Computed values

| Formula | Case | Functional | Remark | Result |
|---|---|---|---|---|
| solid Zn(C8H14NO)2 (C8H14NO has SMILES CCCN=C(C)C=C(C)[O-]) | molecular lattice, space group C2, primitive-cell Z = 2 | r2SCAN-D4//rev-vdW-DF2 | the same calculation in rev-vdW-DF2 missed its lab check on differences between like compounds; melting and decomposition are ignored; this method overstates metal-organics' vapor pressures, on average over tenfold | log10 of the vapor pressure in Pa (25 °C) -3.8; log10 of the vapor pressure in Pa (125 °C) 1.9; log10 of the vapor pressure in Pa (175 °C) 3.7; log10 of the vapor pressure in Pa (225 °C) 5.2; sublimation temperature at a vapor pressure of 1 Torr 405 K |
| solid Fe(C13H9)(C5H5) (C13H9 has SMILES c1ccc2c(c1)cc1cccc[c-]12) | molecular crystal, space group Cmc21, 2 formula units per primitive cell | rev-vdW-DF2 | this method missed its lab check on differences between like compounds; melting and decomposition are ignored; this method overstates metal-organics' vapor pressures, on average over tenfold; a very soft mode may overstate the entropy and pressure; this functional's sublimation energies depend on the pseudopotentials | log10 of the vapor pressure in Pa (25 °C) -2.3; log10 of the vapor pressure in Pa (75 °C) 0.3; log10 of the vapor pressure in Pa (125 °C) 2.3; log10 of the vapor pressure in Pa (175 °C) 3.8; sublimation temperature at a vapor pressure of 1 Torr 393 K |